HSE06-D3(BJ)//r2SCAN+rVV10 run on α-cristobalite SiO2(101) slab terminated with F at an areal density of 4.9 nm⁻², etch step (*O)3SiF + CHF3(g) → (*O)2SiF2 + *OCHF2 (CHF3 breaking the Si-O back bond), supercell cross-section 1.63 nm² finished: calculated band gap of the thin slab before the reaction step, including surface states = 8.23 eV, E_HOMO (slab, before reaction, vs. vacuum) = -10.3 eV, LUMO level of the slab before the etch step (E_vac = 0) = -2.07 eV, calculated electronic gap of the thin slab model at the TS geometry, counting surface states = 3.61 eV, calculated energy gap E_g of the thin slab with its surface states after reaction, before product desorption = 8.29 eV
r2SCAN+rVV10 run on non-crystalline Si3N4 with surface concentrations [NH2] = 4.3 nm⁻² and [NH] = 4.3 nm⁻², etch step (*N)3Si(NH2) + HF(g) + NH3(g) → (*N)2SiF(NH2) + *NH + NH3(g) (HF breaking the Si-N back bond, with NH3 as the proton's relay), reacting Si initially has N nearest neighbors at 1.72, 1.75, 1.77 and 1.77 Å and loses its bond to the one at 1.77 Å, 1.16 nm² cell (remark: its edge-sharing tetrahedra may be unusually reactive; one patch of a glass that a learned potential made; one site of one small amorphous model; the surface is metastable, as it has a lower form) finished: calculated band gap E_g of the thin slab after reaction (surface states included, any gas-phase product removed) = 3.90 eV